GGA-PBE run on Ga2TeSe (R3m), atomically thin sheet, 1 layer finished: electron effective mass = 0.16 mₑ